Crystal, Space group, Functional, Volume [Å³/atom]
NbAlCs4Br12, "R-3m, no. 166", SevenNet-l3i5 (machine-learned potential), 40.2